Calculated properties

NiSc2O5 (P-1) by r²SCAN+U => ΔH<sub>f</sub> -2.7 eV/atom
Nb3Mo2C (P21/m) by DFT (r2SCAN) => ΔH<sub>f</sub> -0.3 eV/atom
Pt<sub>3</sub>Se<sub>2</sub> (Pnnm, no. 58) by r²SCAN+rVV10 => ΔH<sub>f</sub> -0.3 eV/atom
MoBe<sub>3</sub> (R-3m, no. 166) by DFT (r2SCAN) => ΔH<sub>f</sub> -0.3 eV/atom
SrMn(CO<sub>3</sub>)<sub>2</sub> (P2<sub>1</sub>, no. 4) by r²SCAN+U => ΔH<sub>f</sub> -2.2 eV/atom
Mg<sub>2</sub>TiO<sub>3</sub>(SeO<sub>3</sub>) (R-3, no. 148), spin-restricted by r²SCAN+rVV10 => ΔH<sub>f</sub> -2.5 eV/atom
Ag2ReCl6 (R-3) by r²SCAN+rVV10 => ΔH<sub>f</sub> -0.8 eV/atom
TaVSbTe6 (P-1) by r²SCAN+rVV10 => ΔH<sub>f</sub> -0.3 eV/atom
BaGa4C5 (P-1) by r²SCAN+rVV10 => ΔH<sub>f</sub> -0.2 eV/atom
Zr<sub>5</sub>FeAu<sub>2</sub> (Fmmm, no. 69) by DFT (r2SCAN) => ΔH<sub>f</sub> -0.3 eV/atom
MnP-type PdGe (Pnma, no. 62), spin-restricted by DFT (r2SCAN) => ΔH<sub>f</sub> -0.4 eV/atom
NiCuSi<sub>2</sub> (Pmc2<sub>1</sub>, no. 26), spin-restricted by DFT (r2SCAN) => ΔH<sub>f</sub> -0.1 eV/atom